Calculations on KMg$_2$Hg$_2$ (I4/mmm) with DFT-PBEsol yield an ω$_{ln}$ of 6.5 meV, a London magnetic penetration depth of the defect-free crystal of 48 nm, a clean-limit coherence length of 2063 nm and a twice the first moment of the Eliashberg function α²F(ω) of 64 meV². With DFT-r2SCAN, we obtain for C15 YFe2 (Fd-3m) a magnetic moment of 1.23 μB/atom. As measured, it has a saturation moment per atom of 0.97 μB.